Calculated properties

ordered Zr$_{0.5}$Ti$_{0.5}$WC$_{2}$ in C2/m, No. 12 was studied in BLYP, where its atomic volume equals 11.4 Å³ per atom.